formula & symmetry & case & method & remark & result \\
\hline
the aqueous oxidation of the Si-Si bond of SiH(SiH3)2-SiH3 (a cluster model of silicon) by Cl2 & - & 3 further explicit waters, etchant at 1 mol/L, one-step oxidation & r2SCAN-D4/SMD//B3LYP-D4 & this method missed its lab check & activation free energy at 25 °C (largest rise from the reactants or any earlier minimum) 66.3 kJ mol⁻¹; log₁₀(k$_{TST}$/s⁻¹) per bond (25 °C, [etchant] = 1 M) 1.2 \\
α-quartz silicon(IV) oxide & - & Cd-for-Si substitution ($\mathrm{Cd_{Si}}$), at the chemical-potential limit giving the lowest formation energy, Δμ(Cd) = -1.67 eV, Δμ(Si) = -6.86 eV (elemental references) & r2SCAN with HSE06 band edges & not converged with the cell's size; an unsure finite-size correction; not checked against measurements & formation energy at the VBM for charge state -2 11.78 eV \\
Cu (111), bare & - & reaction CoCp2 → C10H9Co* + H* (by C-H scission; CoCp2 = bis(cyclopentadienyl)cobalt) at a full inhibitor layer of acetylacetone (enol) (bound by Hacac → C5H7O2* + ½ H2; 2.7 per nm²), less one molecule per cell,, 1.48 nm² supercell, gas pressure 10 Pa & transition-state theory on r2SCAN+rVV10 & not checked against measurements; the inhibitors move aside, over an unknown barrier; with estimated vibrations & Arrhenius activation energy E$_{a}$ with the adsorbed state as initial state, T = 250 °C 1.03 eV; log10 of the frequency factor for reaction of the adsorbed molecule in s⁻¹ at 250 °C 11.2; base-10 logarithm of the unimolecular rate constant from the adsorbed state in s⁻¹ at 250 °C 1.3; log10 of the backward rate constant (s⁻¹) at 250 °C 5.0; log10 γ (γ = reaction probability per collision) at 250 °C -6.1 \\
amorphous Si$_{3}$N$_{4}$, surface groups: 4.3 NH$_{2}$/nm² + 4.3 NH/nm² & - & reaction Ru(tmm)(CO)3 → Ru(tmm)(CO)2* + CO (Ru(tmm)(CO)3 = tricarbonyl(trimethylenemethane)ruthenium) at a full inhibitor layer of butyltrihydroxysilane (bound by Si(nBu)(OH)3 + NH2* → SiC4H11O3* + NH3; 3.4 per nm²), 1.16 nm² supercell & optB88-vdW//r2SCAN+rVV10 & not checked against measurements; from a constrained structure, not a true saddle; its edge-sharing tetrahedra may be unusually reactive; one patch of a glass that a learned potential made; the slab has a lower form & ΔE$_{TS}$ (vs. separated reactants) 3.86 eV; activation barrier relative to the adsorbed state 4.59 eV; change in transition-state energy due to the inhibitor (inhibited − uninhibited, most favorable site on each) 3.15 eV \\
IGZO & R3m & Ca-for-In substitution ($\mathrm{Ca_{In}}$), ordered structure, -1 charge state, defect concentration 1×10²⁰ cm⁻³, electron-phonon scattering neglected & PBEsol (partly with r2SCAN force constants) + T-matrix and Boltzmann transport & the same calculation in r2SCAN missed its lab check on dopants that give free carriers; the real, disordered material conducts heat much less well & mean phonon-defect scattering rate τ⁻¹ at 0.5 THz from the mass perturbation V$_{M}$ alone 0.0069 ns⁻¹; mean phonon-defect scattering rate τ⁻¹ at 1 THz from the mass perturbation V$_{M}$ alone 0.10 ns⁻¹; mean phonon-defect scattering rate τ⁻¹ at 1.5 THz from the mass perturbation V$_{M}$ alone 0.54 ns⁻¹; mean phonon-defect scattering rate τ⁻¹ at 2 THz from the mass perturbation V$_{M}$ alone 1.2 ns⁻¹; mean phonon-defect scattering rate τ⁻¹ at 3 THz from the mass perturbation V$_{M}$ alone 10 ns⁻¹; mean phonon-defect scattering rate τ⁻¹ at 4 THz from the mass perturbation V$_{M}$ alone 22 ns⁻¹ \\
N(CH$_{3}$)$_{2}$ ligand loss from Al(N(CH$_{3}$)$_{2}$)Br$_{2}$* to give AlBr$_{2}$* and N(CH$_{3}$)$_{2}$* on aluminum-terminated γ-TiAl(110) & - & - & harmonic transition-state theory on rev-vdW-DF2 & this method missed its lab check on barriers & 200 °C forward rate constant, log10(k/s⁻¹) 4.7; 300 °C forward rate constant, log10(k/s⁻¹) 6.2; 400 °C forward rate constant, log10(k/s⁻¹) 7.3; common logarithm of the rate constant of the back reaction in s⁻¹ per site, at 300 °C and unit coverages 8.3; log10 of the reactive sticking coefficient at 300 °C 0.0 \\
reaction NbF$_{5}$(PH$_{3}$)(g) → NbF$_{5}$(g) + PH$_{3}$(g) & - & - & PBE0-D3(BJ)//ωB97X-D3(BJ) & not checked against measurements & bond dissociation energy D_0 0.49 eV \\
non-crystalline In-Zn oxide of metal composition In:Zn = 1:5 & - & O atom (bonded to 1 In and 3 Zn; 3.20 Å from the defect) at an O vacancy holding one H (charge +1; as H on metal; the missing O was bonded to 4 Zn; nearest metals Zn at 1.9 Å, Zn at 2.0 Å, Zn at 2.0 Å, Zn at 2.8 Å and Zn at 3.1 Å) & HSE06 on r2SCAN geometries & such values missed their lab check; a learned potential made the glass & ¹⁷O NMR quadrupolar coupling parameter C_Q 6.45 MHz \\